First-principles data

MgAl4O7 (C2/c)
functional: r2SCAN
nearest-neighbour Al–O distance: 1.73 Å
nearest-neighbour Mg–O distance: 2.02 Å

Ti3VC2P2 (P3m1)
functional: r2SCAN
nearest-neighbour V–C distance: 2.11 Å
nearest-neighbour Ti–C distance: 2.15 Å
nearest-neighbour V–P distance: 2.42 Å
nearest-neighbour Ti–P distance: 2.49 Å

La3NiPd2Sn3 (P-62m)
functional: r2SCAN
nearest-neighbour Ni–Sn distance: 2.75 Å
nearest-neighbour Pd–Sn distance: 3.00 Å
nearest-neighbour La–Pd distance: 3.10 Å

MgAgZn2 (P4mm)
functional: r2SCAN
minimum Zn–Zn interatomic distance: 2.63 Å
nearest-neighbour Ag–Zn distance: 2.73 Å
nearest-neighbour Mg–Zn distance: 2.84 Å

LiSc(IO3)4 (P-1)
functional: r²SCAN+rVV10
nearest-neighbour I–O distance: 1.80 Å
nearest-neighbour Li–O distance: 2.09 Å
nearest-neighbour Sc–O distance: 2.09 Å

Hf5ZnSb3 (P63/mcm)
functional: r2SCAN
nearest-neighbour Hf–Zn distance: 2.71 Å
minimum Hf–Hf interatomic distance: 2.87 Å
nearest-neighbour Hf–Sb distance: 2.93 Å

Cs5AsSe4Cl2 (Amm2)
functional: r²SCAN+rVV10
nearest-neighbour As–Se distance: 2.31 Å
nearest-neighbour Cs–Cl distance: 3.45 Å

KCaDyCl6 (P-31c)
functional: r²SCAN+rVV10
nearest-neighbour Dy–Cl distance: 2.64 Å
nearest-neighbour Ca–Cl distance: 2.73 Å
nearest-neighbour K–Cl distance: 3.10 Å

Sc3NiRu2 (P4/mmm)
functional: r2SCAN
nearest-neighbour Sc–Ru distance: 2.72 Å
nearest-neighbour Sc–Ni distance: 2.76 Å

trisodium orthonitrate (Na3NO4) (Pbca)
functional: r2SCAN
nearest-neighbour N–O distance: 1.38 Å
nearest-neighbour Na–O distance: 2.27 Å

CsRbZrCl6 (P-31c)
functional: r²SCAN+rVV10
nearest-neighbour Zr–Cl distance: 2.48 Å
nearest-neighbour Rb–Cl distance: 3.30 Å
nearest-neighbour Cs–Cl distance: 3.40 Å

caesium iodate (CsIO3) (R3m)
functional: r2SCAN
nearest-neighbour I–O distance: 1.81 Å
nearest-neighbour Cs–O distance: 3.23 Å

Tm6IO12 (R-3)
functional: r2SCAN
nearest-neighbour I–O distance: 2.01 Å
nearest-neighbour Tm–O distance: 2.16 Å

Mn2CrGe (Fm-3m)
functional: r2SCAN
nearest-neighbour Mn–Cr distance: 2.67 Å
nearest-neighbour Mn–Ge distance: 2.67 Å

Sc2Cu3Ga4 (Cmce)
functional: r2SCAN
nearest-neighbour Cu–Ga distance: 2.43 Å
nearest-neighbour Sc–Cu distance: 2.86 Å

Ba2Ge (Fm-3m)
functional: r2SCAN
nearest-neighbour Ba–Ge distance: 3.47 Å